DFT results

When LiSc5Al2 [P4/mmm, #123] is calculated with r2SCAN, the magnetization M is 0.00 μB per atom.
When Zr4Pb3CN [P6_3mc, #186] is calculated with r2SCAN, the E_form is -0.79 eV atom⁻¹.